MgH2(101) on InPO4(010); r2SCAN+rVV10 with HSE06 band edges; VBO (MgH2 − InPO4): 1.35 eV; CBO (MgH2 − InPO4): 1.71 eV
W-for-Ti substitution at the TiSi2(111)/Si(001) interface, TiSi2 in the C54 phase, 1.12×10¹⁴ atoms/cm²; HSE06 (remark: an idealized interface; the same calculation in r2SCAN failed its lab check); energy relative to the main interface site for a dopant substituting for Ti in the 3rd atomic layer of C54-TiSi2: 0.00 eV; E_bulk − E_interface for a substitutional dopant on the Ti site of C54-TiSi2, with E_interface taken at the main interface site: 0.03 eV